DFT results

Eu3(PO4)2 (R-3m) / r²SCAN+rVV10 / highest magnetic moment on any atom: 6.81 Bohr magnetons / magnetisation μ_0M: 1.50 T / energy of the lowest non-ferromagnetic order relative to the ferromagnetic state: 2 meV per magnetic atom
monoclinic Ho2(BF4)3F3 (C2) / HSE / ΔH_f: -3.46 eV atom⁻¹
CaPdSn (Pnma) / GGA-PBE / net magnetization: 0.00 μB/atom
orthorhombic NaCaYF6 (Imm2) / r²SCAN / ΔH_f: -4.07 eV atom⁻¹